{"compound": "AgTi2As3", "space_group": "P-4m2", "method": "HSE06", "heat of formation [eV per atom]": -0.50}
{"compound": "Li2ZnGeS2Se2", "space_group": "C2", "method": "optB88-vdW", "heat of formation [eV per atom]": -0.93}
{"compound": "ScBiO4", "space_group": "C2/c", "method": "HSE06", "heat of formation [eV per atom]": -1.92}
{"compound": "HfTiNbN3", "space_group": "I4mm", "method": "r²SCAN+SOC", "heat of formation [eV per atom]": -1.66}
{"compound": "Li3Zr3PdPt2Ga3", "space_group": "Imm2", "method": "PET-OMat-S+D3(BJ) (machine-learned potential)", "heat of formation [eV per atom]": -0.83}
{"compound": "VPd", "space_group": "Pmma", "method": "MS-B86bl", "remark": "doubtful: it includes the strain energy of another functional's geometry", "heat of formation [eV per atom]": -0.24}
{"compound": "palmierite-type Ba3Nb2O8", "space_group": "R-3m", "method": "r²SCAN+D3(BJ)-ATM", "heat of formation [eV per atom]": -3.18}
{"compound": "Sc2Si2S7", "space_group": "C2/m", "method": "AM05", "heat of formation [eV per atom]": -1.01}
{"compound": "ZnCd2Se3", "space_group": "Cc", "method": "LDA", "heat of formation [eV per atom]": -0.57}
{"compound": "La2Zn2AsP", "space_group": "C2/m", "method": "PBEsol", "heat of formation [eV per atom]": -0.90}
{"compound": "AuNiO2", "space_group": "P63/mmc", "method": "r²SCAN-L", "heat of formation [eV per atom]": -0.76}
{"compound": "SrPdSn3", "space_group": "I4mm", "method": "r2SCAN", "heat of formation [eV per atom]": -0.60}
{"compound": "NaTlTeSe4", "space_group": "Cm", "method": "MACE-MPA-0 (machine-learned potential)", "heat of formation [eV per atom]": -0.34}
{"compound": "AuIn3As2Te2", "space_group": "P-4m2", "method": "PET-OMat-S (machine-learned potential)", "heat of formation [eV per atom]": -0.24}
{"compound": "Ta2WMo", "space_group": "Fm-3m", "method": "PET-OMat-S (machine-learned potential)", "heat of formation [eV per atom]": -0.13}
{"compound": "MgZnS2", "space_group": "Pmmn", "method": "PBEsol", "heat of formation [eV per atom]": -1.00}